Crystal; Symmetry; Case; Functional; Remark; Result
gas-phase protonolysis of (EtCp)Rh(CO)2 by CH3CH2OH, giving Rh(CH3CH2O)(CO)2 and EtCpH; -; EtCpH: 1-ethylcyclopentadiene; ωB97X-D3(BJ); -; "activation entropy at 298 K and 1 bar (from separated reactants, singlet path) -181.5 J/(mol K); zero-point contribution to the activation enthalpy (from separated reactants, singlet path) -8.2 kJ/mol"
F interstitial at the tetragonal-MoSi2(110)/Ru(0001) CSL interface; -; one solute per 1.24 nm² of interface, lattice-matched at 7:19 surface cells with a 4.2° twist, mismatch strain of 1.6% and 1.3% taken up by Ru; PBEsol; "the same calculation in r2SCAN missed its lab check; an idealized interface, with no sites tried inside the Ru; the conductor would break within itself first"; Rice-Wang change in the work of separation per solute atom (negative if embrittling) (solute on the Ru fracture surface) -3.35 eV
reactant complex of the gas-phase reaction Rh(Me-amd)(CO)2 + HF → RhH(Me-amd)F(CO)2 (oxidative addition); -; "singlet; Me-amd: N,N'-dimethylacetamidinate"; PW6B95-D3(BJ)//ωB97X-D3(BJ); not checked against measurements; enthalpy at 298 K relative to the separated reactants -36.4 kJ/mol
amorphous InGaZnO_x (In/Ga/Zn molar ratio 2/1/1); -; "In atom (neighbours O at 2.15, 2.15, 2.16, 2.27 and 2.32 Å; nearest metal Ga at 3.07 Å; 2.19 Å from the defect) with the most spin in its sphere at an O vacancy with one H 2.0 Å away (charge 0; as H on metal; the missing O was bonded to 2 In and 2 Zn; the metals nearest to the vacant site are In at 2.1 Å, In at 2.2 Å, Zn at 2.2 Å, Zn at 2.4 Å and Zn at 3.4 Å)"; LAK on r2SCAN geometries; "a learned potential made the glass; it may ionize in a larger cell; this form is never the stable one in HSE06"; "net s spin on the atom (in its PAW sphere) 0.072 electrons; net p spin on the atom (in its PAW sphere) 0.039 electrons; net d spin on the atom (in its PAW sphere) 0.007 electrons"
ZnInGaO4 (zinc indium gallium oxide); R3m; titanium at the gallium position (Ti_Ga), ordered model, q = +1, n_def = 1×10²⁰ cm⁻³, without phonon-carrier scattering; PBEsol (partly with r2SCAN force constants) + T-matrix and Boltzmann transport; "the same calculation in r2SCAN missed its lab check on dopants that give free carriers; the real, disordered material conducts heat much less well"; mean phonon-defect scattering rate from the mass change alone (1.5 THz) 0.056 ns⁻¹
gas-phase dissociation IrCp(CO)(NCMe)⁻ → Ir(CO)(NCMe)⁻ (rearranged) + Cp; -; NCMe: acetonitrile; ωB97M-V//ωB97X-D3(BJ); "not checked against measurements; the ion may have a lower form"; dissociation energy at 0 K 2.32 eV
bare m-HfO2(001) surface; -; "Al atom (in C4H10Al; bonded to 2 C, and to 2 O of the surface) of reacted AlEt3 (split into C4H10Al (on Hf and O) and C2H5 (on Hf)), surface coverage 0.95 nm⁻²"; HSE06 ΔSCF on r2SCAN+rVV10 geometries; "not checked against measurements; the surface is metastable, as it has a lower form; other products may be lower"; core-level Al 2p3/2 binding-energy shift (relative to Al bonded to 3 C in gaseous AlEt3) -0.39 eV
aqueous cleavage of the Si-O bond of Si-OH at a corner of the cage Si4O6, whose other corners bear H (a cluster model of SiO2) by water (helped by H3PO4); -; 3 extra explicit H2O, [etchant] = 1 M, associative pathway; r2SCAN-D4/SMD//B3LYP-D4; "this method missed its lab check; a structure keeps a stray imaginary mode"; "Gibbs energy barrier at 25 °C (largest rise from the reactants or any minimum reached first) 48.2 kJ/mol; log10 of the Eyring rate per bond in s⁻¹ (25 °C, 1 mol/L of etchant) 4.4"
hexagonal La2O3; P-3m1; Hf on La's site next to a vacancy of La, charge -3, spin 1/2, about C1 symmetry, nucleus: La with 7 O at 2.39 to 2.74 Å, 3.88 Å from the atom with the most spin; PBEsol on HSE06 geometries; "not fully relaxed; probably depends on the cell's size; the isotropic part lacks core polarization"; "isotropic ¹³⁹La hyperfine coupling a 11.4 MHz; axial ¹³⁹La hyperfine coupling b (A∥ = a + 2b) 7.60 MHz"
gaseous SiH(NMe2)2; -; name: bis(dimethylamido)hydridosilicon; G0W0@ωB97X-D3(BJ)//ωB97X-D3(BJ); not checked against measurements; "binding energy of occupied level 13 (counted from the highest, with levels of like energy grouped) 15.3 eV; binding energy of occupied level 14 (counted from the highest, with levels of like energy grouped) 15.6 eV; binding energy of occupied level 15 (counted from the highest, with levels of like energy grouped) 16.1 eV; binding energy of occupied level 16 (counted from the highest, with levels of like energy grouped) 17.3 eV; binding energy of occupied level 17 (counted from the highest, with levels of like energy grouped) 20.3 eV; binding energy of occupied level 18 (counted from the highest, with levels of like energy grouped) 20.9 eV"
sinoite (Si2N2O); -; vacancy–boron complex (V_O–B_Si), global-minimum configuration found for each charge state; HSE06; not checked against measurements; "lowest principal value of the elastic dipole (positive if it expands the crystal) (charge +1, Fermi level at the valence band top) -6.3 eV; middle principal value of the elastic dipole (positive if it expands the crystal) (charge +1, Fermi level at the valence band top) -3.2 eV; highest principal value of the elastic dipole (positive if it expands the crystal) (charge +1, Fermi level at the valence band top) -0.3 eV"
amorphous SiO2 with a surface OH density of 4.1 nm⁻²; -; "band of the Si-O stretch of O bonded to Hf and Si (mixed with the Hf-O stretch of O bonded to Hf and Si; motion of the slab's own bonds; one mode per cell) at the reacting site before the step O-H* + O-HfBr3* → (O)2HfBr2* + HBr (earlier: HfBr4 binds at O-H and loses Br as HBr), 1.5 nm² surface cell"; PBEsol; one small patch, and a learned potential made the glass; mean length of the stretching bonds 1.600 Å
free-standing ZrO2 slab (parent phase: polar orthorhombic Pca21, orientation: (011), cation layers: 8); -; polar direction c, 38 Å² surface cell with 1 H⁺ attached to the negative face and 1 NH2⁻ to the positive face; HSE06 on r2SCAN+rVV10 geometries; "not checked against measurements; the bare film is only metastable; sensitive to the arrangement of H"; change in ionisation energy from the bare film (from the bulk band edge, mean of both faces) 0.39 eV
bare InAs(110) slab; -; etch step CH2F2(g) → CH2F (on 1 As) + F (on 1 In) (CH2F2 breaking its C-F bond), cell area 1.57 nm²; transition-state theory on RPBE//r2SCAN+rVV10; not checked against measurements; "log10 of the rate of crossing the barrier in s⁻¹ (from the gas at 1 Torr, per free site, 25 °C) -18.0; log10 of the rate of crossing the barrier in s⁻¹ (from the gas at 1 Torr, per free site, 250 °C) -9.5; log10 of the rate of crossing the barrier in s⁻¹ (from the gas at 1 Torr, per free site, 600 °C) -4.7"
the reaction HfCp2(NH)Cl* → HfCp2(NH)* + Cl* on Hf/N-terminated HfN(100); -; -; r2SCAN+rVV10//rev-vdW-DF2; the same calculation in rev-vdW-DF2 missed its lab check; activation barrier from the adsorbed reactant 0.13 eV
wurtzite AlN; P63mc; Mg on Al's site next to S on N's site, charge +1, spin 1/2, about Cs symmetry, nucleus: S with 3 Al at 2.19 to 2.22 Å and 1 Mg at 2.35 Å, part of the defect, 3.16 Å from the atom with the most spin; r2SCAN on HSE06 geometries; -; net spin on the atom (in its Voronoi cell) 0.052 electrons
m-phase HfO2 (P21/c) containing barium at 6.25% and tantalum at 12.5% of all cations; -; relaxed lattice parameters and positions (zero stress), one Hf26Ta4Ba2O64 SQS, no configurational averaging; r2SCAN+rVV10; not checked against measurements; "Hill bulk modulus 194 GPa; Hill shear modulus 75 GPa"
reaction H2* → 2 H* on Al-terminated RuAl(100) precovered with 3.7 N(CH3)2 per nm²; -; supercell area of 1.07 nm²; optB88-vdW//rev-vdW-DF2; "the same calculation in rev-vdW-DF2 missed its lab check on clean surfaces' barriers; the layer rearranges into a lower form than its reference; the layer has a lower arrangement that the search missed; counts from the reactant's rearranged layer"; activation barrier from the adsorbed reactant 0.98 eV
gas-phase proton-transfer reaction Al(CH3)3 + CH3CH2OH → Al(CH3CH2O)(CH3)2 + CH4; -; -; ωB97X-D3(BJ); -; "activation entropy at 298 K and 1 bar (from separated reactants, singlet path) -171.7 J/(mol K); zero-point contribution to the activation enthalpy (from separated reactants, singlet path) -1.7 kJ/mol"
the aqueous cleavage of the Al-P bond of AlCl2(H2O)-PH2 (a cluster model of AlP) by H3PO4; -; 3 further explicit waters, etchant at 1 mol/L, a path on which the metal first binds the new group; LC-ωPBE-D3(BJ)/SMD//B3LYP-D4; "this method missed its lab check; the change with temperature is unreliable; the vibrations don't confirm a saddle; the metal has fewer neighbors than in many solids, so may react far more easily than its film; the metal may hold too few waters; ωB97M-V's barriers on metals are below measured ones"; "log10 of the Eyring rate per bond in s⁻¹ (80 °C, 1 mol/L of etchant) 6.6; log10 of the Eyring rate per bond in s⁻¹ (160 °C, 1 mol/L of etchant) 7.7"
HfO2:(Y,W) in the polar Pca2₁ phase, on 12.5% and 6.25% of cation sites respectively; -; relaxed lattice parameters and positions (zero stress), one Hf26Y4W2O64 SQS, no configurational averaging; r²SCAN; -; "mean static permittivity (at fixed strain) 23.5; static permittivity along the long axis a (at fixed strain) 19.6; static permittivity along b (at fixed strain) 26.5; static permittivity along the polar axis c (at fixed strain) 24.3"
bare Al(111) surface; -; ordered monolayer of the alkyne C8H6 (R-C≡CH → RCC* + ½ H2, R = phenyl), coverage 4.15 molecules nm⁻², 2 per surface cell; rev-vdW-DF2; this kind of calculation missed its lab check; monolayer thickness (from the uncoated surface's top atom to the molecules', not counting H) 5.8 Å
amorphous InGaZnO_x (In/Ga/Zn molar ratio 5/1/6); -; "O atom (bonded to 1 In, 1 Ga and 2 Zn; 2.98 Å from the defect) at an O vacancy (charge 0; the missing O was bonded to 4 Zn; nearest metals Zn at 1.6 Å, Zn at 1.6 Å, Zn at 1.7 Å, Zn at 2.1 Å and Ga at 3.5 Å)"; r²SCAN; "such values missed their lab check; a learned potential made the glass"; "quadrupole coupling C_Q of ¹⁷O 2.14 MHz; field-gradient asymmetry η 0.66"
ordered PbZr0.5Ti0.5O3; R3m; silver at the zirconium position (Ag_Zr); r2SCAN with HSE06 band edges; such peaks were too low in GaN; emission peak if radiative (electron capture at charge -2) 1.68 eV